First-principles data

| compound | theory | smallest Hf-H interatomic distance, central atom to ligand [Å] | longest center-to-ligand Hf-H distance [Å] | central Hf atomic charge from intrinsic atomic orbitals [e] | net Bader charge on the Hf center [e] | M···M distance (M = central atom) [Å] |
|---|---|---|---|---|---|---|
| gaseous [HfH4]2 | PBE0-D3(BJ) | 1.841 | 2.065 | 1.11 | 2.21 | 3.030 |